Calculated properties

Crystal; Symmetry; System; Method; Density of states within about 0.2 eV of the Fermi level [states/eV per atom]; Energy relative to the unstrained cell [meV/atom]; Mean in-plane stress, positive in tension [GPa]
LiOsO3; R-3c; +3% isotropic strain within the (10-10) plane; PBEsol; 0.594; 15.28; 8.324
NbTi3Si4; Pmmm; +1.5% isotropic strain within the (100) plane; PBE; 0.625; 4.073; 2.986